DFT results

In the lab, unstrained MnCO3 (calcite, R-3c) shows an ordered moment of 5 μB (for Mn). Within PBE, calcite-type manganese carbonate (+4.5% shear strain between [0001] and [11-20]) (remark: not the ground state) is found to have a largest spin moment on one atom of 4.203 μB, an energy relative to the unstrained cell of 2.379 meV/atom and a shear stress of 1.604 GPa.
Within PBEsol, ScNiSb (#216) (on the lattice of LuNiSb) is found to have a largest spin moment on one atom of 0.000 μB, a Poisson's ratio (Hill average) of 0.208, a longitudinal speed of sound in a polycrystal of 5.077 km/s, a transverse speed of sound in a polycrystal of 3.083 km/s and an elastic Debye temperature of 376.0 K.
Na4Li2NiO4 (P21/m) was studied in r2SCAN, where its largest spin moment on one atom equals 1.630 μB.
Li2Ni3O3F2 (I4/mmm) was studied in PBE+U, where its largest spin moment on one atom equals 1.750 μB.